Computed values

Within DFT (r2SCAN), CsCl-type NiAl(110) carrying a lone Ni adsorbate in every surface cell (A = 93 Å² per surface cell) is found to have a d(Al–Ni), mean over bonds between added atoms and substrate of 2.42 angstrom and an average Ni(ads)–Ni(substrate) bond distance of 2.27 angstrom.